Simulation summary

WO3 model cluster WO2(OH)-OWO2OH at the third transition state of its tungsten–oxygen bond cleavage by HF in aqueous medium, 3 further explicit waters, etchant at 1 mol/L, a path on which the metal first binds the new group; at this point: W-O breaks | B3LYP-D4/C-PCM | W-O distance (bond to the leaving group): 3.234 Å | magnitude of the imaginary frequency: 67 cm-1
non-crystalline Na2Si2O5, one H2 molecule, at one cell's bottleneck, in a ring of 2 Na, 3 Si and 5 O atoms, centred 2 Å from the nearest atom of the undisturbed glass, closest contact H to O 2.15 Å | r2SCAN+rVV10 (remark: not checked against measurements; a learned potential made the glass; a lower path may be missing) | barrier to permeation (highest point of the easiest path through the glass, relative to the free gas): 0.77 eV | barrier to diffusion (highest point of the easiest path through the glass, relative to the lowest site): 0.95 eV | zero-point correction to the barrier to permeation: 0.17 eV
single S-for-Mo substitution 2.3 Å deep in the Mo/Si-terminated (110) slab of tetragonal MoSi2, relaxed S position: off-site | BEEF-vdW on rescaled rev-vdW-DF2 geometries (remark: the same calculation in rev-vdW-DF2 missed its lab check on pure metals) | substitution energy (S taken from gaseous H2S minus H2, Mo returned to solid Mo): 4.02 eV | segregation energy (from the like site 4.6 Å deep, negative if this site is favored): -1.10 eV
gallium mononitride (GaN), Ca_Ga–Fe_Ga pair, charge -1, spin 5/2, about Cs symmetry, nucleus: Ga with 4 N at 1.89 to 1.97 Å, 3.29 Å from the atom with the most spin, mean of 2 alike | r2SCAN on HSE06 geometries (remark: the isotropic part lacks core polarization; in a test radical the isotropic part was over 25% off the all-electron value) | isotropic ⁶⁹Ga hyperfine coupling a: 8.38 MHz | axial ⁶⁹Ga hyperfine coupling b (A∥ = a + 2b): 0.87 MHz